First-principles data

the aqueous cleavage of the Si-H bond of SiH2(SiH3)-H (a cluster model of silicon) by HF (3 further explicit waters, etchant at 1 mol/L, direct path with no adduct) was studied in LC-ωPBE-D3(BJ)/SMD//B3LYP-D4 (remark: this method missed its lab check; the change with temperature is unreliable), where its log10(k_Eyring/s⁻¹) per bond at 80 °C with 1 mol/L etchant equals -1.8.
The reaction [C6H5N]H* + Hf(NMe2)4 → [C6H5N]Hf(NMe2)3* + HNMe2 (Hf(NMe2)4 = tetrakis(dimethylamido)hafnium) at a full inhibitor layer of aniline (bound by aniline + OH* → C6H6N* + H2O; 3.8 per nm²), less one molecule per cell, on disordered RuO2 layer on Ru(0001), with 3.8 OH per nm² (a model of ruthenium's native oxide) (1.57 nm² cell) was studied in rev-vdW-DF2//r2SCAN+rVV10 (remark: not checked against measurements; its electronic state is in doubt; one patch of a glass that a learned potential made), where its transition-state level, with the zero of energy at the separated reactants equals 0.25 eV, its reaction barrier from the adsorbed state equals 1.07 eV, its ΔEr for forming the adsorbed products from the non-interacting reactants equals -0.87 eV and its reaction energy from the separated reactants to the separated products equals -0.79 eV.
Within binary-encounter-Bethe (BEB) theory on Hartree-Fock orbitals with an ωB97M-V threshold, gaseous Mo(acac)2 (name: bis(acetylacetonato)molybdenum) (remark: not checked against measurements; Hartree-Fock's electronic state may differ from DFT's) is found to have a total electron impact ionisation cross-section at 50 eV of 30.0 Å², a total electron impact ionisation cross-section at 70 eV of 32.5 Å², a total electron impact ionisation cross-section at 100 eV of 32.4 Å², a total electron impact ionisation cross-section at 200 eV of 26.6 Å², a total electron impact ionisation cross-section at 500 eV of 16.0 Å² and a total electron impact ionisation cross-section at 1000 eV of 9.81 Å².
Within DFT (r2SCAN), a Ga atom (bonded to 5 O; 3.97 Å from the defect) at an O vacancy (charge 0; the missing O was bonded to 2 Ga and 2 Zn; nearest metals Ga at 1.5 Å, Ga at 1.7 Å, Zn at 2.5 Å, Zn at 2.6 Å and Ga at 3.3 Å) in a-GaZnO (Ga:Zn = 5:1) (remark: such values missed their lab check; a learned potential made the glass) is found to have a C_Q (e²qQ/h) of ⁷¹Ga of 10.5 MHz and an asymmetry ηQ of the quadrupole coupling tensor of 0.28.
Within DFT (r2SCAN), an O atom (bonded to 3 In; 3.06 Å from the defect) at an O vacancy (charge +2; the missing O was bonded to 3 In; nearest metals In at 2.2 Å, In at 2.2 Å, In at 2.8 Å, In at 3.3 Å and In at 3.6 Å) in a-InZnO (In:Zn = 2:1) (remark: not checked against measurements; a learned potential made the glass; includes a lasting rearrangement of the glass; without the cell's charged background, about 0.2 eV higher per unit of positive charge; with the core hole its sign may differ) is found to have an initial-state contribution to the O 1s binding energy shift from the average over O atoms in the defect-free film of -0.14 eV and an initial-state oxygen 1s core-electron binding energy minus that of the same atom without the defect of 0.02 eV.
Within LC-ωPBE-D3(BJ)/SMD//B3LYP-D4, the aqueous cleavage of the Ge-Cl bond of Ge(OH)3-Cl by H3PO4 (3 further explicit waters, etchant at 1 mol/L, associative path) (remark: this method missed its lab check; the change with temperature is unreliable) is found to have a log10(k_Eyring/s⁻¹) per bond at 80 °C with 1 mol/L etchant of 6.7 and a log10(k_Eyring/s⁻¹) per bond at 160 °C with 1 mol/L etchant of 5.7.
ZrCl4/h-BN (freestanding monolayer) (0.74 intact molecules per nm²) was studied in r2SCAN+rVV10, where its slab deformation energy equals 0.01 eV, its E_def(adsorbate) equals 0.01 eV, its interaction energy (E_int) of the distorted fragments, adsorbate and surface equals -0.43 eV, its adsorption energy contribution from nonlocal vdW correlation equals -0.28 eV, its adsorption-induced change in zero-point energy equals 0.01 eV and its largest harmonic wavenumber of the adsorbed species equals 423 cm⁻¹.
Within rev-vdW-DF2, the (301) surface plane of Pt2Si (diplatinum silicide) (I4/mmm) (outer planes as cut: Pt/Si/Pt/Pt at depths of 0.0/0.3/0.6/1.3 Å, axes: 4.0 × 4.0 × 6.0 Å) (remark: not checked against measurements) is found to have a work function Φ of 5.31 eV. In the lab, Pt2Si (I4/mmm) shows a work function of 5.6 eV (approximate mid-value of reported values).
A recoiling C atom in SiC (P63mc) (4H polytype, on one of the polytype's inequivalent sites, bonded to 4 Si, 192-atom cell at 0 K, kicked along [-0.03 -0.97 1 0.8], 57° from pointing at a bonded neighbour, on a line that passes 1.6 Å from the Si atom 4.1 Å ahead) was studied in r2SCAN molecular dynamics, where its peak kinetic energy of any non-PKA atom (11.9 eV recoil) equals 1.6 eV, its peak kinetic energy of any non-PKA atom (14.3 eV recoil) equals 2.1 eV, its peak kinetic energy of any non-PKA atom (17.2 eV recoil) equals 1.9 eV, its peak kinetic energy of any non-PKA atom (20.6 eV recoil) equals 2.5 eV, its peak kinetic energy of any non-PKA atom (22.6 eV recoil) equals 1.1 eV and its peak kinetic energy of any non-PKA atom (24.8 eV recoil) equals 1.1 eV.
Within r2SCAN+rVV10, wurtzite GaN with Sr on 4.17% of the cation sites and Ti on 4.17% of the cation sites (stress-free, one quasi-random Ga44Sr2Ti2N48 cell) (remark: not checked against measurements) is found to have a static dielectric tensor component ε11 = ε22 at constant strain (3 ∥ c) of 10.22 and a static dielectric constant parallel to c at constant strain, ε∥^S of 11.50.
The initial uptake of Mo(CO)6 after the inhibitor hexafluoroacetylacetone (enol) (100 Pa; a layer with a one-molecule gap in each cell wherever it stays) on bare Mo(110) versus amorphous Si3N4 with 4.3 NH2 and 4.3 NH per nm² (precursor at 10 Pa) was studied in transition-state theory on optB88-vdW//r2SCAN+rVV10 (no better than guessing on published processes) (remark: r2SCAN+rVV10 missed its lab check on sticking probabilities; first steps on ideal surfaces, not a film's selectivity; one patch of a glass that a learned potential made; the slab has a lower form; this approach missed its lab check on selectivity; uptake on Mo(110) is rough), where its log10 of the Mo(110)/Si3N4 uptake rate ratio at 150 °C equals 11.5, its log10 of the Mo(110)/Si3N4 uptake rate ratio at 250 °C equals 9.2 and its log10 of the Mo(110)/Si3N4 uptake rate ratio at 350 °C equals 7.4.
F/Al3Ti(110) adlayer system with atomic F on the Al termination (supercell area of 1.4 nm²) was studied in r2SCAN+rVV10//rev-vdW-DF2 (remark: not checked against measurements; the surface itself rearranges; may be far too high, as forms that rebuild the surface were set aside), where its mean reaction energy per adsorbate for forming the adlayer from F2(g), at 15.0 nm⁻² equals -4.67 eV and its mean reaction energy per adsorbate for forming the adlayer from F2(g), at 18.6 nm⁻² equals -4.62 eV.
the OH⁺ + Ga(OH) + 2e⁻ fragmentation channel of gas-phase Ga(OH)2 under electron impact was studied in ωB97M-V//ωB97X-D3(BJ) (remark: not checked against measurements), where its thermochemical threshold Eth(0 K) equals 15.03 eV.
A Ga atom (bonded to 4 O at 1.82 to 1.86 Å) (the higher in coupling of 2 such) in a-InGaO (In:Ga = 3:1) (no defects, quench #4) was studied in DFT (r2SCAN) (remark: such values missed their lab check; a learned potential made the glass), where its C_Q (e²qQ/h) of ⁷¹Ga equals 14.0 MHz and its asymmetry ηQ of the quadrupole coupling tensor equals 0.84.
Within DD-RSH-CAM, the point defect C_Mg in normal spinel magnesium aluminate (remark: a further charge may be stable) is found to have a maximum stable charge state of 2 e and a lower limit of the stable charge states of -2 e.
The reaction O-H* + Ru(EtCp)(dmpd) → O-Ru(EtCp)* + Hdmpd (Ru(EtCp)(dmpd) = (2,4-dimethylpentadienyl)(ethylcyclopentadienyl)ruthenium) on non-crystalline Al2O3 with 7.2 surface OH groups per square nanometer (1.11 nm² surface unit cell, gas-phase pressure of 10 Pa) was studied in transition-state theory on ωB97M-V//r2SCAN+rVV10 (remark: r2SCAN+rVV10 missed its lab check on sticking probabilities; crowded by its periodic images; one patch of a glass that a learned potential made; the slab has a lower form), where its common logarithm of the net per-site reaction rate in s⁻¹ at 150 °C, competition from other reactions ignored equals -4.5, its common logarithm of the net per-site reaction rate in s⁻¹ at 250 °C, competition from other reactions ignored equals -3.7, its common logarithm of the net per-site reaction rate in s⁻¹ at 350 °C, competition from other reactions ignored equals -3.5 and its common logarithm of the net per-site reaction rate in s⁻¹ at 450 °C, competition from other reactions ignored equals -3.4.